{"compound": "SbSCl", "space_group": "Pnma", "method": "r²SCAN+rVV10", "atomic volume [Å3/atom]": 25.3}
{"compound": "Lu2Rh3Pt", "space_group": "R-3m", "method": "DFT-PBEsol", "atomic volume [Å3/atom]": 16.9}